{"formula": "ordered Mg0.75Zn0.25O", "sg": "I4/mmm", "xc": "DFT (r2SCAN)", "volume [Å³/atom]": 9.4}
{"formula": "Ga2Si2O7", "sg": "C2/m", "case": "no spin", "xc": "r2SCAN+U+rVV10", "volume [Å³/atom]": 10.3}
{"formula": "Co2Ge (dicobalt germanide)", "sg": "Pnma", "xc": "DFT (r2SCAN)", "volume [Å³/atom]": 11.3}
{"formula": "LiRhBi2", "sg": "P-3m1", "xc": "DFT (r2SCAN)", "volume [Å³/atom]": 22.7}